First-principles data

According to rev-vdW-DF2, GaBNP in P3m1 (-4.5% biaxial strain in the (10-10) plane, other dimensions held) has a calculated band gap Eg of 0.59 eV.

According to r²SCAN-L, monoclinic Mg₂Pb₄S₃Se₃ in #12 (keeping the Pb₄Cd₂S₃Se₃ lattice) has a calculated band gap Eg of 1.05 eV.

According to HSE12, tetragonal Li₃Zn in #139 has a calculated band gap Eg of 0.00 eV.

At the HISS level, trigonal AgKSiF₆ in #149 shows a calculated band gap Eg of 6.35 eV.